r2SCAN gives Ca8CuAg2 [Cm, No. 8] a ΔHf of -0.1 eV atom⁻¹. r²SCAN+U predicts that V(CO3)2 [P21/c] has a hole effective mass along a direction 10° from [10−1] of 3.1 mₑ, a mh at 29° to the (100) plane normal of 8.8 mₑ and a b-axis hole mass mh,b of 8.8 mₑ.